Computed values

Formula	Symmetry	Method	Calculated bandgap energy [eV]
Ag1 Ga1 Hg2 S4	I-42m, tetragonal	LDA (VWN)	0.00